{"compound": "GaAl3N4", "space_group": "P63mc", "system": "temperature: 300", "method": "Boltzmann equation in r2SCAN", "orientation-averaged phonon thermal conductivity at 300 K from r²SCAN Boltzmann transport calculations [W/mK]": 128.97, "lattice thermal conductivity along the least conductive direction at 300 K (r2SCAN) [W/mK]": 127, "ratio of κL in the most conductive direction to that in the least conductive at 300 K (Boltzmann transport, r²SCAN)": 1.04, "average phonon broadening relative to mode frequency at 300 K from the BTE with the r2SCAN functional [%]": 0.25, "off-diagonal fraction κOD/κL at 300 K (BTE, r2SCAN) [%]": 0.24}
{"compound": "GaInTe3Se2", "space_group": "Cm", "system": "temperature: 300", "method": "Boltzmann equation in r2SCAN+rVV10", "orientation-averaged phonon thermal conductivity at 300 K from r²SCAN Boltzmann transport calculations [W/mK]": 1.99, "lattice thermal conductivity along the least conductive direction at 300 K (BTE, r2SCAN) [W/mK]": 0.67, "ratio of κL in the most conductive direction to that in the least conductive at 300 K (Boltzmann transport, r²SCAN)": 6.12, "average phonon broadening relative to mode frequency at 300 K from the BTE with the r2SCAN functional [%]": 1.93, "off-diagonal fraction κOD/κL at 300 K (BTE, r2SCAN) [%]": 3.81}
{"compound": "Pb3Te2Se", "space_group": "P-3m1", "system": "temperature: 300", "method": "Boltzmann equation in r2SCAN+rVV10", "orientation-averaged phonon thermal conductivity at 300 K from r²SCAN Boltzmann transport calculations [W/mK]": 1.19, "lattice thermal conductivity along the least conductive direction at 300 K (BTE, r2SCAN) [W/mK]": 1.15, "ratio of κL in the most conductive direction to that in the least conductive at 300 K (Boltzmann transport, r²SCAN)": 1.11, "average phonon broadening relative to mode frequency at 300 K from the BTE with the r2SCAN functional [%]": 7.30, "off-diagonal fraction κOD/κL at 300 K (BTE, r2SCAN) [%]": 22.19}
{"compound": "LiCu2TaS4", "space_group": "P-42m", "system": "temperature: 300", "method": "Boltzmann equation in r2SCAN", "orientation-averaged phonon thermal conductivity at 300 K from r²SCAN Boltzmann transport calculations [W/mK]": 5.06, "lattice thermal conductivity along the least conductive direction at 300 K (r2SCAN) [W/mK]": 2.00, "lattice thermal conductivity anisotropy κ_max/κ_min at 300 K (r2SCAN)": 3.3, "average frequency-normalised phonon broadening at 300 K at the r2SCAN level [%]": 3.4, "off-diagonal fraction κOD/κL at 300 K (BTE, r2SCAN) [%]": 2.25}
{"compound": "InS", "space_group": "Pnnm", "system": "temperature: 300", "method": "Boltzmann equation in r2SCAN", "orientation-averaged phonon thermal conductivity at 300 K from r²SCAN Boltzmann transport calculations [W/mK]": 6.08, "lattice thermal conductivity along the least conductive direction at 300 K (BTE, r2SCAN) [W/mK]": 3.11, "ratio of κL in the most conductive direction to that in the least conductive at 300 K (Boltzmann transport, r²SCAN)": 2.81, "average phonon broadening relative to mode frequency at 300 K from the BTE with the r2SCAN functional [%]": 1.69, "off-diagonal fraction κOD/κL at 300 K (BTE, r2SCAN) [%]": 1.27}
{"compound": "Cu3TaPo4", "space_group": "P-43m", "system": "temperature: 300", "method": "Boltzmann equation in r2SCAN", "orientation-averaged phonon thermal conductivity at 300 K from r²SCAN Boltzmann transport calculations [W/mK]": 3.06, "lattice thermal conductivity along the least conductive direction at 300 K (BTE, r2SCAN) [W/mK]": 3.06, "ratio of κL in the most conductive direction to that in the least conductive at 300 K (Boltzmann transport, r²SCAN)": 1.00, "average phonon broadening relative to mode frequency at 300 K from the BTE with the r2SCAN functional [%]": 1.15, "off-diagonal fraction κOD/κL at 300 K (BTE, r2SCAN) [%]": 1.35}
{"compound": "BaLu2ZnO5 (barium lutetium zinc oxide)", "space_group": "Pnma", "system": "temperature: 300", "method": "Boltzmann equation in r2SCAN", "orientation-averaged phonon thermal conductivity at 300 K from r²SCAN Boltzmann transport calculations [W/mK]": 4.61, "lattice thermal conductivity along the least conductive direction at 300 K (BTE, r2SCAN) [W/mK]": 4.13, "ratio of κL in the most conductive direction to that in the least conductive at 300 K (Boltzmann transport, r²SCAN)": 1.29, "average frequency-normalised phonon broadening at 300 K at the r2SCAN level [%]": 2.8, "off-diagonal fraction κOD/κL at 300 K (BTE, r2SCAN) [%]": 11.97}
{"compound": "Cd2Mg6SeS7", "space_group": "P3m1", "system": "temperature: 300", "method": "Boltzmann equation in r2SCAN", "orientation-averaged phonon thermal conductivity at 300 K from r²SCAN Boltzmann transport calculations [W/mK]": 10.36, "lattice thermal conductivity along the least conductive direction at 300 K (r2SCAN) [W/mK]": 2.49, "lattice thermal conductivity anisotropy κ_max/κ_min at 300 K (r2SCAN)": 5.7, "average frequency-normalised phonon broadening at 300 K at the r2SCAN level [%]": 1.0, "off-diagonal fraction κOD/κL at 300 K (BTE, r2SCAN) [%]": 1.60}